DFT results

## ZrSnSe₄, isolated sheet
DFT (PBEsol) results
E_form: -0.77 eV/atom